Computed values

clean (001) face of TiSi₂ in the C54 structure, Ti atom (bonded to 4 O, and to 2 Si of the surface) of intact adsorbed Ti(OiPr)4, adsorbate coverage of 0.64 per nm² by r²SCAN ΔSCF on r²SCAN+rVV10 geometries (remark: its lab check passed, but had no case like this; the thin slab distorts; the surface is metastable, as it has a lower form; its calibration, in a metal, may not carry over; less sure for a transition metal in a compound) -> Ti 2p3/2 core-level binding energy relative to EF (calibrated against one experimental peak) 455.29 eV
Si(100)-(2×1), with one Cl on each dimer atom, Ti atom (in I3Ti; bonded to 3 I, and to Cl of the surface) of reacted TiI4 (split into ClI3Ti (with Cl from the slab, with no bond to the surface) and I (on Si)), coverage 0.85 per nm² by HSE06 ΔSCF on r²SCAN+rVV10 geometries (remark: its lab check passed, but had no case like this; its calibration, in a metal, may not carry over; other products may be lower; less sure, as electrons probably drifted into a level that the hole pulls down; less sure for a transition metal in a compound) -> Ti 2p3/2 binding energy (referenced to the vacuum level of the adsorbate-free surface, calibrated to one measured line) 462.44 eV